formula; symmetry; system; measured; functional; remark; result
cubic perovskite strontium stannate; -; -; SrSnO3 (perovskite, Pnma): density = 6.434 g/cm³ (from unit-cell volume); LDA; -; "density 6.492 g/cm³; mean distance to the nearest neighbour 2.177 Å; lattice constant a 4.022 Å; mean distance from the Sr site to its 12 nearest neighbours 2.844 Å"
trigonal HfWN₂; P-3m1; -; -; r2SCAN+rVV10; doubtful: it includes the strain energy of another functional's geometry; formation energy -0.98 eV per atom
HfSnSSe3; -; sheet, +1.5% biaxial strain in its plane; -; PBE; -; "energy relative to the unstrained cell 1.487 meV/atom; mean in-plane stress, positive in tension 0.389 N/m"
orthorhombic Y₂FeCo₃B₄; C222; under uniaxial strain of +3.6% in the [001] direction; -; PBEsol; -; "density of states within about 0.2 eV of the Fermi level 0.396 states/eV per atom; energy relative to the unstrained cell 15.05 meV/atom; uniaxial stress, positive in tension 11.62 GPa"
tetragonal Zr₂PbSiO₈; I-4m2; under uniaxial strain of +2.4% in the [001] direction; -; PBE0@PBE; -; calculated smallest direct gap 4.553 eV
trigonal ordered Ga₀.₅Al₀.₅N; P3m1; (0001) biaxial strain, ε = +1.2%; -; HSE06@PBE; -; calculated smallest direct gap 3.541 eV
orthorhombic Ta₃VW₂N₆; Pmm2; (001) biaxial strain, ε = -1.5%; -; r²SCAN; -; "density of states within about 0.4 eV of the Fermi level 0.329 states/eV per atom; mean in-plane stress, positive in tension -13.04 GPa"
trigonal ordered In₀.₅Ga₀.₅N; P3m1; (10-10) biaxial strain, ε = +1%; -; LDA; -; volume 13.3 Å³ per atom
monoclinic HfTiIr₂Si₄; Pm; 4.5 GPa; -; r²SCAN; -; "lattice constant a 4.665 Å; lattice constant b 3.836 Å; lattice constant c 6.416 Å; density 10.46 g/cm³; mean distance to the nearest neighbour 2.403 Å; shortest distance from Hf to its first shell of neighbours 2.447 Å"
hcp hafnium; P6₃/mmc; -; a = 3.195, c = 5.051 Å (α, hcp), density = 13.28 g/cm³ (hexagonal, 293 K); PBE; -; "lattice constant a 3.201 Å; lattice constant c 5.054 Å; density 13.22 g/cm³; mean distance to the nearest neighbour 3.131 Å"
molybdenum ditelluride; -; sheet; -; LDA; -; lowest optical phonon at the zone centre (negative if imaginary) 120.2 cm⁻¹
Ga₆Te₃Se₂S; -; sheet, in-plane εxx = εyy = +3%; -; r2SCAN+D3(BJ); doubtful; electron affinity 4.35 eV
trigonal Pt₆GeSi₂; P31m; (0001) biaxial strain, ε∥ = +2.25%, ε⊥ = 0; -; PET-MAD-S 1.6 (machine-learned potential); -; "energy relative to the unstrained cell 14.66 meV/atom; mean in-plane stress, positive in tension 6.290 GPa"
LaSc2YO6; R32; -; -; PBEsol; doubtful: it includes the strain energy of another functional's geometry; formation energy -3.55 eV per atom
monoclinic Mo₂V₂S₇Se; Pm; under uniaxial strain of -2% in the [001] direction; -; PBE+D3(BJ); -; "lattice constant a 5.478 Å; lattice constant b 3.165 Å; lattice constant c 11.66 Å; density 4.907 g/cm³; mean distance to the nearest neighbour 2.376 Å; shortest distance from V to its first shell of neighbours 2.340 Å"
ordered Sn₀.₅Ge₀.₅S₂; -; sheet, in-plane uniaxial ε = +2%, ⊥ shortest lattice translation; -; HSEsol; -; calculated band gap 1.63 eV
TaWTe4; P-6m2; -; -; r²SCAN; -; density of states within about 0.2 eV of the Fermi level 0.476 states/eV per atom
La3Si2N3O4; I-4m2; on the lattice of La3Ti2N3O4; -; r²SCAN; -; "mean distance to the nearest neighbour 2.149 Å; mean distance from the Si site to its 5 nearest neighbours 1.937 Å"
rhombohedral La₂PbSnO₆; R-3; (0001) biaxial strain, ε = +2%; -; HSE06; -; calculated band gap 3.33 eV
orthorhombic TiW₆; Fmmm; (001) biaxial strain, ε = +1.2%; -; PBEsol; -; "lattice constant a 3.187 Å; lattice constant b 4.528 Å; lattice constant c 30.88 Å; density 17.16 g/cm³; mean distance to the nearest neighbour 2.715 Å; shortest distance from W to its first shell of neighbours 2.708 Å"
β-brass (CuZn); Pm-3m; -; -; r²SCAN; -; "density of states within about 0.2 eV of the Fermi level 0.235 states/eV per atom; mean Fermi velocity 13.45 10⁵ m/s"
Fe2CuNi5; Pmmm; -; -; PBE; -; "density 8.624 g/cm³; mean distance to the nearest neighbour 2.495 Å; lattice constant a 3.510 Å; lattice constant b 3.579 Å; lattice constant c 7.185 Å; mean distance from the Cu site to its 12 nearest neighbours 2.531 Å"
NiAs-type RhBi; -; -; -; PET-OMat-S (machine-learned potential); -; formation energy -0.14 eV per atom
monoclinic ordered Sn₀.₁₂₅Si₀.₈₇₅; Cm; -; -; PBEsol; doubtful: the gap is so narrow that the bands may be crossed or inverted; calculated band gap 0.04 eV